Calculated properties

1. Al$_{3}$AgNiPt (space group P3m1, #156), neutral vacancy on the Pt sublattice, pure-element reservoirs, 24-atom supercell: DFT-PBEsol formation enthalpy 1.35 eV